DFT results

RPBE predicts that an atomically thin sheet of MoSeTe (space group P-3m1) (layer count 3) has an electron effective mass of 0.58 m_0.
optB86b-vdW predicts that ScInN2 (space group I41/amd) has an electron effective mass of 0.21 m_0.